DFT results

At the LC-ωPBE level, Zn3Zr2TiN6 (zinc zirconium titanium nitride) [#157] (remark: doubtful: it includes the strain energy of another functional's geometry) shows a mixing energy relative to ZnZrN2 and ZnTiN2 in the P3m1 structure of 9.043 meV/atom.